Calculated properties

Compound  Space group  Case  Functional  Remark  ¹⁷O A_iso [MHz]  ¹⁷O anisotropic hfi parameter (A∥ − a)/2 [MHz]  ¹⁷O quadrupole coupling constant [MHz]  Spin-up minus spin-down electron count in the atom's Voronoi cell [electrons]
α-quartz SiO2  P3221  P on O's site, charge +1, spin 1, about C1 symmetry, nucleus: O with 2 Si at 1.60 to 1.63 Å, 3.02 Å from the atom with the most spin  PBEsol on HSE06 geometries  the ground state is unsure  -10.1  -3.31  -4.54  0.048